Computed values

Mg2Ga (space group P-62m) by r²SCAN -> interband part of Im ε(ω) at a photon energy of 0.5 eV 37, interband part of Im ε(ω) at a photon energy of 0.75 eV 38, interband part of Im ε(ω) at a photon energy of 1 eV 44, interband part of Im ε(ω) at a photon energy of 1.25 eV 35, interband part of Im ε(ω) at a photon energy of 1.5 eV 55, interband part of Im ε(ω) at a photon energy of 2 eV 44
hexagonal CaRh6Sb4 (space group P-6m2) by r²SCAN -> interband part of Im ε(ω) at a photon energy of 3 eV 12, interband part of Im ε(ω) at a photon energy of 5 eV 7.9
orthorhombic SrAu2Zn5 (space group Immm) by r²SCAN -> interband part of Im ε(ω) at a photon energy of 0.5 eV 76, interband part of Im ε(ω) at a photon energy of 0.75 eV 52, interband part of Im ε(ω) at a photon energy of 1 eV 42, interband part of Im ε(ω) at a photon energy of 1.25 eV 30, interband part of Im ε(ω) at a photon energy of 1.5 eV 24, interband part of Im ε(ω) at a photon energy of 2 eV 18
ScNi2Ge2Si (space group I4/mmm) by r²SCAN -> interband part of Im ε(ω) at a photon energy of 3 eV 15, interband part of Im ε(ω) at a photon energy of 5 eV 11
TaNb2Pd8 (space group C2/m) by r²SCAN -> interband part of Im ε(ω) at a photon energy of 0.5 eV 73, interband part of Im ε(ω) at a photon energy of 0.75 eV 46, interband part of Im ε(ω) at a photon energy of 1 eV 37, interband part of Im ε(ω) at a photon energy of 1.25 eV 33, interband part of Im ε(ω) at a photon energy of 1.5 eV 28, interband part of Im ε(ω) at a photon energy of 2 eV 27
hexagonal GdAuIn (space group P-62m) by r²SCAN -> interband part of Im ε(ω) at a photon energy of 0.5 eV 22, interband part of Im ε(ω) at a photon energy of 0.75 eV 21, interband part of Im ε(ω) at a photon energy of 1 eV 39, interband part of Im ε(ω) at a photon energy of 1.25 eV 41, interband part of Im ε(ω) at a photon energy of 1.5 eV 30, interband part of Im ε(ω) at a photon energy of 2 eV 24
ScIr5 (space group Cmmm) by r²SCAN -> interband part of Im ε(ω) at a photon energy of 3 eV 24, interband part of Im ε(ω) at a photon energy of 5 eV 9.3
hexagonal LaZr5 (space group P-6m2) by r²SCAN -> interband part of Im ε(ω) at a photon energy of 3 eV 15, interband part of Im ε(ω) at a photon energy of 5 eV 6.4
V2AuGa (space group P4/nmm) by r²SCAN -> interband part of Im ε(ω) at a photon energy of 3 eV 21, interband part of Im ε(ω) at a photon energy of 5 eV 8.9
monoclinic MgPdAu (space group Cm) by r²SCAN -> interband part of Im ε(ω) at a photon energy of 3 eV 9.1, interband part of Im ε(ω) at a photon energy of 5 eV 4.7
tetragonal Ca2Ni4Ge3Sb (space group P-4m2) by r²SCAN -> interband part of Im ε(ω) at a photon energy of 3 eV 8.3, interband part of Im ε(ω) at a photon energy of 5 eV 8.5
HfPtZn2 (space group F-43m) by r²SCAN -> interband part of Im ε(ω) at a photon energy of 3 eV 12, interband part of Im ε(ω) at a photon energy of 5 eV 12